DFT results

Compound; Space group; Theory; Remark; Result
Ba2Bi2O; #49; DFT (r2SCAN); -; "ρ_calc 6.15 g/cm3; E_compound − E_competing phases 180 meV atom⁻¹; cohesion energy 3.72 eV per atom; D(EF) 0.407 per eV per atom"
AgMgBeAlTe4; #82; a fit to the RPA's screening (on r2SCAN's bands); -; inverse screening length 1.15 Å⁻¹
Cs4SeCl2; Cmmm; DFT (r2SCAN); -; computed smallest direct band-gap energy Eg,dir 1.89 eV
NdCu2BS4 (01-13); #152; DFT (r2SCAN); perhaps lowered by a distortion; E_surf 0.68 J m-2